First-principles data

1. Al14 Ga1 Zn1 in Amm2: r2SCAN meta-GGA imaginary part of the interband dielectric function at 3 eV 5.9, imaginary part of the interband dielectric function at 5 eV 1.2
2. Cu1 Ru2 Y4 in R-3m: r2SCAN meta-GGA imaginary part of the interband dielectric function at 3 eV 11, imaginary part of the interband dielectric function at 5 eV 8.4
3. Fe2 Ga1 N1 Ni1 in P4/mmm: r2SCAN meta-GGA imaginary part of the interband dielectric function at 3 eV 15, imaginary part of the interband dielectric function at 5 eV 11
4. Ba1 Pt2 Sb2 in P4/nmm: r2SCAN meta-GGA imaginary part of the interband dielectric function at 0.5 eV 42, imaginary part of the interband dielectric function at 0.75 eV 27, imaginary part of the interband dielectric function at 1 eV 25, imaginary part of the interband dielectric function at 1.25 eV 22, imaginary part of the interband dielectric function at 1.5 eV 16, imaginary part of the interband dielectric function at 2 eV 12
5. Ba1 Pd1 Zn11 in C2/m: r2SCAN meta-GGA imaginary part of the interband dielectric function at 3 eV 11, imaginary part of the interband dielectric function at 5 eV 4.1
6. Au15 La2 Sn2 in R-3m: r2SCAN meta-GGA imaginary part of the interband dielectric function at 0.5 eV 121, imaginary part of the interband dielectric function at 0.75 eV 61, imaginary part of the interband dielectric function at 1 eV 38, imaginary part of the interband dielectric function at 1.25 eV 23, imaginary part of the interband dielectric function at 1.5 eV 17, imaginary part of the interband dielectric function at 2 eV 13
7. Cd2 F1 Sb5 Sr5 in Cmcm: r²SCAN+rVV10 imaginary part of the interband dielectric function at 3 eV 16, imaginary part of the interband dielectric function at 5 eV 6.6
8. Ir1 Si1 Zr4 in P4/mcc: r2SCAN meta-GGA imaginary part of the interband dielectric function at 3 eV 16, imaginary part of the interband dielectric function at 5 eV 10
9. Fe1 Ga1 Rh2 in Fm-3m: r2SCAN meta-GGA imaginary part of the interband dielectric function at 0.5 eV 10, imaginary part of the interband dielectric function at 0.75 eV 14, imaginary part of the interband dielectric function at 1 eV 15, imaginary part of the interband dielectric function at 1.25 eV 15, imaginary part of the interband dielectric function at 1.5 eV 20, imaginary part of the interband dielectric function at 2 eV 25
10. Au8 Rh1 in I4/mmm: r2SCAN meta-GGA imaginary part of the interband dielectric function at 0.5 eV 27, imaginary part of the interband dielectric function at 0.75 eV 34, imaginary part of the interband dielectric function at 1 eV 37, imaginary part of the interband dielectric function at 1.25 eV 38, imaginary part of the interband dielectric function at 1.5 eV 34, imaginary part of the interband dielectric function at 2 eV 14
11. Ir1 Zn7 in Fm-3m: r2SCAN meta-GGA imaginary part of the interband dielectric function at 0.5 eV 71, imaginary part of the interband dielectric function at 0.75 eV 30, imaginary part of the interband dielectric function at 1 eV 19, imaginary part of the interband dielectric function at 1.25 eV 22, imaginary part of the interband dielectric function at 1.5 eV 27, imaginary part of the interband dielectric function at 2 eV 20
12. La2PdZn4Si3 in P-4m2: r2SCAN meta-GGA imaginary part of the interband dielectric function at 0.5 eV 31, imaginary part of the interband dielectric function at 0.75 eV 26, imaginary part of the interband dielectric function at 1 eV 30, imaginary part of the interband dielectric function at 1.25 eV 24, imaginary part of the interband dielectric function at 1.5 eV 25, imaginary part of the interband dielectric function at 2 eV 23
13. As5 Pd6 Sr2 in I4/mmm: r2SCAN meta-GGA imaginary part of the interband dielectric function at 0.5 eV 53, imaginary part of the interband dielectric function at 0.75 eV 25, imaginary part of the interband dielectric function at 1 eV 20, imaginary part of the interband dielectric function at 1.25 eV 16, imaginary part of the interband dielectric function at 1.5 eV 13, imaginary part of the interband dielectric function at 2 eV 14
14. In1 Ir2 Sn3 Sr2 in Cm: r2SCAN meta-GGA imaginary part of the interband dielectric function at 3 eV 11, imaginary part of the interband dielectric function at 5 eV 6.8
15. Ba1 Ni1 Si2 in Pmmn: r2SCAN meta-GGA imaginary part of the interband dielectric function at 3 eV 11, imaginary part of the interband dielectric function at 5 eV 7.9
16. Sc4Pt2AuZn in R-3m: r2SCAN meta-GGA imaginary part of the interband dielectric function at 0.5 eV 108, imaginary part of the interband dielectric function at 0.75 eV 44, imaginary part of the interband dielectric function at 1 eV 20, imaginary part of the interband dielectric function at 1.25 eV 11, imaginary part of the interband dielectric function at 1.5 eV 7.8, imaginary part of the interband dielectric function at 2 eV 6.2